DFT results

Q: What does r²SCAN give for melt-quenched amorphous 81SiO$_{2}$·19ZrO$_{2}$ (remark: a learned potential made the glass)?
A: The ε$_{s}$ is 5.522.

Task: estimate the r²SCAN result for melt-quenched amorphous 54.2SiO$_{2}$-32.8BaO-13Nb$_{2}$O$_{5}$ (mol%) (remark: a learned potential made the glass).
Answer: ε$_{s}$ 9.855

Task: estimate the r²SCAN result for melt-quenched amorphous 44.2Y$_{2}$O$_{3}$-45SiO$_{2}$-10.9Al$_{2}$O$_{3}$ (mol%) (remark: a learned potential made the glass).
Answer: ε$_{s}$ 12.255

Task: estimate the r²SCAN result for amorphous La54Ta46 oxide (remark: a learned potential made the glass).
Answer: ε$_{s}$ 21.093

Task: estimate the r²SCAN result for melt-quenched amorphous 57SiO$_{2}$-43MgO (mol%) (remark: a learned potential made the glass).
Answer: ε$_{s}$ 6.450

Q: What does r²SCAN give for melt-quenched amorphous 53SnO$_{2}$-31ZnO-16WO$_{3}$ (mol%) (remark: a learned potential made the glass)?
A: The ε$_{s}$ is 15.550.

Q: What does r²SCAN give for amorphous Hf63Ta19Y12Si6 oxide (remark: a learned potential made the glass)?
A: The ε$_{s}$ is 18.198.

Task: estimate the r²SCAN result for melt-quenched amorphous Si$_{0.53}$Al$_{0.26}$Ca$_{0.21}$O$_{0.955}$N$_{0.47}$ (remark: a learned potential made the glass).
Answer: ε$_{s}$ 8.182

Task: estimate the r²SCAN result for melt-quenched amorphous 77.9HfO$_{2}$-13.4Al$_{2}$O$_{3}$-2.9La$_{2}$O$_{3}$-5.8SiO$_{2}$ (mol%) (remark: a learned potential made the glass).
Answer: ε$_{s}$ 15.065

Task: estimate the r²SCAN result for melt-quenched amorphous 46.2ZnO-38.2SiO$_{2}$-15.6B$_{2}$O$_{3}$ (mol%) (remark: a learned potential made the glass).
Answer: ε$_{s}$ 6.701

Q: What does r²SCAN give for melt-quenched amorphous 51.4Y$_{2}$O$_{3}$-35.5Al$_{2}$O$_{3}$-13.1HfO$_{2}$ (mol%) (remark: a learned potential made the glass)?
A: The ε$_{s}$ is 15.001.

Q: What does r²SCAN give for melt-quenched amorphous 86SiO$_{2}$·14GeO$_{2}$ (remark: a learned potential made the glass)?
A: The ε$_{s}$ is 4.062.

Task: estimate the r²SCAN result for melt-quenched amorphous 69.9ZnO-7.5In$_{2}$O$_{3}$-14GeO$_{2}$-8.6SiO$_{2}$ (mol%) (remark: a learned potential made the glass).
Answer: ε$_{s}$ 12.374

Task: estimate the r²SCAN result for melt-quenched amorphous Y$_{0.36}$Zr$_{0.35}$La$_{0.29}$O$_{1.001}$N$_{0.45}$ (remark: a learned potential made the glass).
Answer: ε$_{s}$ 23.711

Task: estimate the r²SCAN result for amorphous Si77Zr14B9 oxide (remark: a learned potential made the glass).
Answer: ε$_{s}$ 4.786

Q: What does r²SCAN give for amorphous Hf46Si30Zr15Y9 oxide (remark: a learned potential made the glass)?
A: The ε$_{s}$ is 13.497.